With the study of adsorption in the RPA (on RPBE's orbitals and r²SCAN's structures), we obtain for the (010) surface of Sr2C3 (#12) (sites: 1) an E_ads(O) from the RPA of -0.39 eV, an E_ads(S) from the RPA of -1.65 eV and a RPA adsorption energy of O relative to that of S of 1.26 eV.
With DFT-r2SCAN, we obtain for Mg8Al16O31 (R3m) a cell volume per atom of 9.6 A^3/atom.
With DFT-r2SCAN, we obtain for Mg4BiSe2I (#82) a magnetization M of 0.00 Bohr magnetons per atom.
Calculations on Nb4HfO8 (#194) with DFT-HSE06 yield a theoretical bandgap energy of 1.55 eV.